Simulation summary

## the gas-phase reaction Zr(vinyl)4 → Zr(vinyl)3 + vinyl
a collision-limit estimate on ωB97M-V//PBE0-D3(BJ) results
remark: not checked against measurements
upper-bound log10 k(p→∞) at 200 °C, with k in s⁻¹: -15.9
upper-bound log10 k(p→∞) at 300 °C, with k in s⁻¹: -9.9
upper-bound log10 k(p→∞) at 400 °C, with k in s⁻¹: -5.6

## gas-phase reaction [Ti(NHMe)4]2 → 2 Ti(NHMe)4
a collision-limit estimate on r²SCAN-D4//PBE0-D3(BJ) results
remark: not checked against measurements; at the collision or kT/h limit
upper-bound log10 k(p→∞) at 300 °C, with k in s⁻¹: 13.1
upper-bound log10 k(p→∞) at 400 °C, with k in s⁻¹: 13.1

## gas-phase reaction Rh(hfac)(CO)2 → Rh(hfac)(CO) + CO, hfac: hexafluoroacetylacetonato
a collision-limit estimate on PBE0-D3(BJ) results
remark: not checked against measurements
upper-bound log10 k(p→∞) at 200 °C, with k in s⁻¹: -6.6
upper-bound log10 k(p→∞) at 300 °C, with k in s⁻¹: -2.3
upper-bound log10 k(p→∞) at 400 °C, with k in s⁻¹: 0.8

## gas-phase reaction SiH3(NEt2) → SiH3 + NEt2
a collision-limit estimate on ωB97M(2)//PBE0-D3(BJ) results
remark: not checked against measurements
upper-bound log10 k(p→∞) at 200 °C, with k in s⁻¹: -22.6
upper-bound log10 k(p→∞) at 300 °C, with k in s⁻¹: -15.4
upper-bound log10 k(p→∞) at 400 °C, with k in s⁻¹: -10.4

## the gas-phase reaction As(nPr)Cl2 → AsCl2 + nPr
a collision-limit estimate on r²SCAN-D4//PBE0-D3(BJ) results
remark: not checked against measurements
upper-bound log10 k(p→∞) at 200 °C, with k in s⁻¹: -5.5
upper-bound log10 k(p→∞) at 300 °C, with k in s⁻¹: -1.0
upper-bound log10 k(p→∞) at 400 °C, with k in s⁻¹: 2.1

## gas-phase reaction GaMe2(OAc) → GaMe2 + OAc
a collision-limit estimate on PBE0-D3(BJ) results
remark: not checked against measurements
upper-bound log10 k(p→∞) at 200 °C, with k in s⁻¹: -31.7
upper-bound log10 k(p→∞) at 300 °C, with k in s⁻¹: -22.8
upper-bound log10 k(p→∞) at 400 °C, with k in s⁻¹: -16.5

## gas-phase reaction HfCp2F2 → HfCp2F + F
a collision-limit estimate on CCSD(T)//PBE0-D3(BJ) results
remark: not checked against measurements
upper-bound log10 k(p→∞) at 200 °C, with k in s⁻¹: -49.9
upper-bound log10 k(p→∞) at 300 °C, with k in s⁻¹: -38.2
upper-bound log10 k(p→∞) at 400 °C, with k in s⁻¹: -29.9

## gas-phase reaction Rh(iPr-amd)(CO)2 → Rh(iPr-amd)(CO) + CO, iPr-amd: N,N'-diisopropylacetamidinato
a collision-limit estimate on CCSD(T)//PBE0-D3(BJ) results
remark: not checked against measurements
upper-bound log10 k(p→∞) at 200 °C, with k in s⁻¹: -5.7
upper-bound log10 k(p→∞) at 300 °C, with k in s⁻¹: -1.5
upper-bound log10 k(p→∞) at 400 °C, with k in s⁻¹: 1.4

## the gas-phase reaction ZrPhCl3 → ZrCl3 + Ph
a collision-limit estimate on CCSD(T)//PBE0-D3(BJ) results
remark: not checked against measurements
upper-bound log10 k(p→∞) at 200 °C, with k in s⁻¹: -18.5
upper-bound log10 k(p→∞) at 300 °C, with k in s⁻¹: -12.0
upper-bound log10 k(p→∞) at 400 °C, with k in s⁻¹: -7.5

## gas-phase reaction [GaI3]2 → 2 GaI3
a collision-limit estimate on CCSD(T)//PBE0-D3(BJ) results
remark: not checked against measurements
upper-bound log10 k(p→∞) at 200 °C, with k in s⁻¹: 10.5
upper-bound log10 k(p→∞) at 300 °C, with k in s⁻¹: 12.0
upper-bound log10 k(p→∞) at 400 °C, with k in s⁻¹: 13.1

## gas-phase reaction MnCp(CO)2(PF3) → MnCp(CO)2 + PF3
a collision-limit estimate on ωB97M-V//PBE0-D3(BJ) results
remark: not checked against measurements; unsure, as CCSD(T) disagrees; a ground state's spin is unsure
upper-bound log10 k(p→∞) at 200 °C, with k in s⁻¹: 0.8
upper-bound log10 k(p→∞) at 300 °C, with k in s⁻¹: 4.2
upper-bound log10 k(p→∞) at 400 °C, with k in s⁻¹: 6.6

## gas-phase reaction Zr(NH2)2(NMe2)2 → Zr(NH2)(NMe2)2 + NH2
a collision-limit estimate on ωB97M(2)//PBE0-D3(BJ) results
remark: not checked against measurements
upper-bound log10 k(p→∞) at 200 °C, with k in s⁻¹: -28.1
upper-bound log10 k(p→∞) at 300 °C, with k in s⁻¹: -20.1
upper-bound log10 k(p→∞) at 400 °C, with k in s⁻¹: -14.6

## gas-phase reaction CH2I2 → CHI2 + H
a collision-limit estimate on ωB97M-V//PBE0-D3(BJ) results
remark: not checked against measurements
upper-bound log10 k(p→∞) at 200 °C, with k in s⁻¹: -27.5
upper-bound log10 k(p→∞) at 300 °C, with k in s⁻¹: -19.7
upper-bound log10 k(p→∞) at 400 °C, with k in s⁻¹: -14.1

## gas-phase reaction Si(vinyl)4 → Si(vinyl)3 + vinyl
a collision-limit estimate on r²SCAN-D4//PBE0-D3(BJ) results
remark: not checked against measurements
upper-bound log10 k(p→∞) at 200 °C, with k in s⁻¹: -19.3
upper-bound log10 k(p→∞) at 300 °C, with k in s⁻¹: -12.5
upper-bound log10 k(p→∞) at 400 °C, with k in s⁻¹: -7.7

## the gas-phase reaction GaCpCl2 → GaCpCl + Cl
a collision-limit estimate on ωB97M-V//PBE0-D3(BJ) results
remark: not checked against measurements
upper-bound log10 k(p→∞) at 200 °C, with k in s⁻¹: -26.8
upper-bound log10 k(p→∞) at 300 °C, with k in s⁻¹: -19.1
upper-bound log10 k(p→∞) at 400 °C, with k in s⁻¹: -13.7

## gas-phase reaction [Sc(NCO)3]2 → 2 Sc(NCO)3
a collision-limit estimate on ωB97M-V//PBE0-D3(BJ) results
remark: not checked against measurements
upper-bound log10 k(p→∞) at 200 °C, with k in s⁻¹: -5.0
upper-bound log10 k(p→∞) at 300 °C, with k in s⁻¹: -0.7
upper-bound log10 k(p→∞) at 400 °C, with k in s⁻¹: 2.3

## gas-phase reaction Cd(OH)2 → Cd(OH) + OH
a collision-limit estimate on CCSD(T)//PBE0-D3(BJ) results
remark: not checked against measurements
upper-bound log10 k(p→∞) at 200 °C, with k in s⁻¹: -20.3
upper-bound log10 k(p→∞) at 300 °C, with k in s⁻¹: -13.8
upper-bound log10 k(p→∞) at 400 °C, with k in s⁻¹: -9.1

## gas-phase reaction HfCp2Cl2 → HfCp2Cl + Cl
a collision-limit estimate on ωB97M-V//PBE0-D3(BJ) results
remark: not checked against measurements
upper-bound log10 k(p→∞) at 200 °C, with k in s⁻¹: -32.9
upper-bound log10 k(p→∞) at 300 °C, with k in s⁻¹: -24.2
upper-bound log10 k(p→∞) at 400 °C, with k in s⁻¹: -18.1

## gas-phase reaction Ti(MeCp)Br3 → Ti(MeCp)Br2 + Br
a collision-limit estimate on CCSD(T)//PBE0-D3(BJ) results
remark: not checked against measurements
upper-bound log10 k(p→∞) at 200 °C, with k in s⁻¹: -15.5
upper-bound log10 k(p→∞) at 300 °C, with k in s⁻¹: -9.7
upper-bound log10 k(p→∞) at 400 °C, with k in s⁻¹: -5.7

## gas-phase reaction Ti(SiH3)Cl3 → Ti(SiH3)Cl2 + Cl
a collision-limit estimate on PBE0-D3(BJ) results
remark: not checked against measurements
upper-bound log10 k(p→∞) at 200 °C, with k in s⁻¹: -27.4
upper-bound log10 k(p→∞) at 300 °C, with k in s⁻¹: -19.5
upper-bound log10 k(p→∞) at 400 °C, with k in s⁻¹: -14.0

## gas-phase reaction VCl3(NMe2) → VCl3 + NMe2
a collision-limit estimate on r²SCAN-D4//PBE0-D3(BJ) results
remark: not checked against measurements
upper-bound log10 k(p→∞) at 200 °C, with k in s⁻¹: -12.0
upper-bound log10 k(p→∞) at 300 °C, with k in s⁻¹: -6.6
upper-bound log10 k(p→∞) at 400 °C, with k in s⁻¹: -2.8

## gas-phase reaction Mn(acac)2 → Mn(acac) + acac, acac: acetylacetonato
a collision-limit estimate on PBE0-D3(BJ) results
remark: not checked against measurements
upper-bound log10 k(p→∞) at 200 °C, with k in s⁻¹: -27.1
upper-bound log10 k(p→∞) at 300 °C, with k in s⁻¹: -18.7
upper-bound log10 k(p→∞) at 400 °C, with k in s⁻¹: -12.9

## gas-phase reaction RhCp(CO)(NCMe) → RhCp(CO) + MeCN, NCMe: acetonitrile
a collision-limit estimate on CCSD(T)//PBE0-D3(BJ) results
remark: not checked against measurements; a ground state's spin is unsure
upper-bound log10 k(p→∞) at 200 °C, with k in s⁻¹: 2.5
upper-bound log10 k(p→∞) at 300 °C, with k in s⁻¹: 5.2
upper-bound log10 k(p→∞) at 400 °C, with k in s⁻¹: 7.0

## the gas-phase reaction Hf(OMe)3(OSiMe3) → Hf(OMe)3 + OSiMe3
a collision-limit estimate on PBE0-D3(BJ) results
remark: not checked against measurements
upper-bound log10 k(p→∞) at 200 °C, with k in s⁻¹: -39.1
upper-bound log10 k(p→∞) at 300 °C, with k in s⁻¹: -28.5
upper-bound log10 k(p→∞) at 400 °C, with k in s⁻¹: -21.0